r2SCAN+rVV10 gives ScLa4Te5 [I4/mmm, no. 139] a volume of 32.2 Å³/atom.
hybrid DFT (HSE06) predicts that NbSrLi2F8 [I-4, no. 82] has a calculated minimum direct energy gap of 3.29 eV.
DFT (r2SCAN) predicts that HfIr2Si2 [I4/mmm] has a smallest silicon–silicon separation d_min of 2.27 Å, an Ir–Si nearest-neighbor distance of 2.37 Å and a Hf–Si nearest-neighbor distance of 3.02 Å.
DFT (r2SCAN) gives ordered Y3GeSe1.5S0.5 [C2/m, no. 12] an ε2^inter(3 eV) of 6.9 and an ε2^inter(5 eV) of 6.7.
DFT (r2SCAN) predicts that SnIrMgSc [F-43m, no. 216] has a stiffness matrix element C11 of 143 GPa, a stiffness matrix element C12 of 121 GPa and a stiffness matrix element C44 of 92.4 GPa.
DFT (r2SCAN) gives PtPd4CrP [P4/mmm, no. 123] an ε2^inter(3 eV) of 15 and an ε2^inter(5 eV) of 6.9.
r2SCAN+rVV10 predicts that C4H8Br2CdO4Pb2 [P-1, no. 2] has a conduction-band effective mass at 13° to the b direction of 0.96 m0, an electron mass 16° off the [101] direction of 2.1 m0 and an electron mass 12° off the [10−1] direction of 4.6 m0.
r2SCAN shifted to the HSE06 gap predicts that ScCuCaTe2S [Cmcm, no. 63] has a calculated onset energy in excess of the band gap Eg of 0.50 eV, a threshold energy for direct absorption of 10 per micrometer of 2.42 eV, a direct absorption coefficient at 589 nm of 7.2 per μm and a theoretical maximum power conversion efficiency of a 0.5 μm thick solar cell from direct absorption of 18.6 %.
DFT (r2SCAN) predicts that Ag2MgSr2 [C2/m, no. 12] has a stiffness matrix element C44 of 16.4 GPa, a stiffness matrix element C55 of 16.1 GPa, a stiffness matrix element C66 of 20.5 GPa, a stiffness matrix element C15 of -2.2 GPa, a stiffness matrix element C25 of 1.2 GPa and a stiffness matrix element C35 of -3.2 GPa.
DFT (r2SCAN) gives Sc5GaSb2 [I4/mcm] a Vzz at the Ga nucleus of 7.59 ×10²¹ V/m², a η of the EFG at Ga of 0.00, a magnitude of e²qQ/h at the Ga site of 31.4 MHz, a highest ν_NQR(Ga) of 15.7 MHz, a Vzz at the Sb nucleus of -11.7 ×10²¹ V/m² and a η of the EFG at Sb of 0.99.
DFT (r2SCAN) predicts that PbAsO2F [Cmcm, no. 63] has an electron DOS mass mde of 0.60 m0, an effective density of states at the conduction band edge at 300 K of 1.2e+19 per cm³, a splitting between the lowest and second-lowest conduction bands of 0.89 eV, an effective mass of holes of 1.1 m0, a valence-band density-of-states effective mass of 3.2 m0 and a VB effective density of states at 300 K of 1.4e+20 per cm³.
DFT (r2SCAN) predicts that GaPd8 [I4/mmm, no. 139] has a mean net atomic charge of Pd from Bader analysis of -0.09 e and a mean net atomic charge of Ga from Bader analysis of 0.75 e.
r2SCAN+rVV10 gives Pu2Tl3SbSe6 [C2/m, no. 12] a maximum sphere-projected spin moment of 4.83 μ_B.
DFT (r2SCAN) predicts that Mg3Cu4Ge4 [Immm] has an unscreened Drude plasma energy of 5.13 eV, a minimum unscreened plasma energy over polarizations of 4.12 eV, an energy of the lowest plasmon mode of 15.73 eV, a total solar absorptance of an opaque surface of 40 %, a daylight transmittance of a 10 nm film of 26 % and a hyperbolic window width of 0.00 eV.
r2SCAN+rVV10 gives C4H8F2O6Pb2S2 [C2/c] a mean net atomic charge of Pb from Bader analysis of 1.60 e, a mean net atomic charge of H from Bader analysis of 0.05 e, a mean net atomic charge of C from Bader analysis of -0.05 e, a mean net atomic charge of O from Bader analysis of -1.40 e, a mean net atomic charge of S from Bader analysis of 3.33 e and a mean net atomic charge of F from Bader analysis of -0.80 e.
DFT (r2SCAN) predicts that ordered BaAu2Sn1.5Ge0.5 [P-4m2, no. 115] has an ε2^inter(3 eV) of 10 and an ε2^inter(5 eV) of 6.5.
r2SCAN+U predicts that Mn4BiCa3O12 [Pm, no. 6] has a G-modulus of 86.7 GPa, a tensile modulus of 224 GPa, a transverse contraction ratio of 0.29, a density of 5.71 g/cm³, a B of 179 GPa and a universal anisotropy factor AU of 0.22.
r2SCAN+rVV10 predicts that Ta2Ba3S7 [I4/mmm, no. 139] has an incompressibility of 81 GPa.
DFT (r2SCAN) gives Ni5SiB [P4/mmm, no. 123] a volume of 9.9 Å³/atom.
DFT (r2SCAN) predicts that ZnRhCa3 [Pmmn, no. 59] has a (ρλ)_max (worst transport axis) of 31.9 ×10⁻¹⁶ Ω m².
DFT (r2SCAN) predicts that AlIn2Au4Ca [R-3m, no. 166] has an ε2^inter(3 eV) of 7.3 and an ε2^inter(5 eV) of 3.8.
DFT (r2SCAN) predicts that enargite-type Cu3PS4 has a Vzz at the P nucleus of 0.22 ×10²¹ V/m² and a η of the EFG at P of 0.57.
DFT (r2SCAN) gives Mg4CuAg3 [P4/mmm] a Mg–Cu nearest-neighbor distance of 2.74 Å and a Mg–Ag nearest-neighbor distance of 2.85 Å.
r2SCAN+U predicts that ZrCoF6 [R-3m, no. 166] has a splitting between the top valence band and the next same-spin band of 0.00 eV.
DFT (r2SCAN) predicts that Rh2CuIn [Fm-3m] has an average Bader volume of Rh of 16.7 Å^3, an average Bader volume of Cu of 11.4 Å^3 and an average Bader volume of In of 13.8 Å^3.
r2SCAN+rVV10 predicts that C13H9Cl2N5 [P-1, no. 2] has a number of electrons in occupied 2p states per C atom of 2.7, a band center ε_2p − E_VBM of occupied C states of -5.02 eV, a number of electrons in occupied 1s states per H atom of 0.7, a band center ε_1s − E_VBM of occupied H states of -6.10 eV, a number of electrons in occupied 2p states per N atom of 3.0 and a band center ε_2p − E_VBM of occupied N states of -4.71 eV.
r2SCAN+U predicts that FeLuCsO3 [Cmcm, no. 63] has a volume of 17.8 Å³/atom.
DFT (r2SCAN) predicts that ZrCuP [P-6m2] has a magnitude of e²qQ/h at the Cu site of 11.8 MHz, a highest ν_NQR(Cu) of 5.88 MHz, a Vzz at the P nucleus of -1.17 ×10²¹ V/m² and a η of the EFG at P of 0.00.
r2SCAN+U gives CrSbO4 [I-4m2, no. 119] an in-plane (ab) hole effective mass of 2.3 m0.
DFT (r2SCAN) predicts that Zn8Zr3Sc [R3m, no. 160] has a smallest zinc–zinc separation d_min of 2.59 Å, a Zr–Zn nearest-neighbor distance of 3.03 Å and a Sc–Zn nearest-neighbor distance of 3.04 Å.
r2SCAN+U gives CrTiP2O8 [P1, no. 1] a maximum sphere-projected spin moment of 3.25 μ_B.
DFT (r2SCAN) predicts that HfSc4N4 [I4/m, no. 87] has a Sc–N nearest-neighbor distance of 2.15 Å and a Hf–N nearest-neighbor distance of 2.22 Å.